| Compound | Space group | Case | Theory | Remark | Electron affinity [eV] |
|---|---|---|---|---|---|
| Mo1 Se1 Te1 | P6<sub>3</sub>mc | nanosheet, 3 layers thick | r²SCAN | doubtful | 3.43 |
| S1 Te1 W1 | P6<sub>3</sub>mc | nanosheet, 1-layer slab | optB88-vdW | doubtful | 3.10 |